First-principles data

orthorhombic Co5 In6 Ni1 (Cmmm) by PBEsol => density of states within about 0.4 eV of the Fermi level 0.772 states/eV per atom, spin polarisation near the Fermi level -9.12 %, largest spin moment on one atom 0.525 μB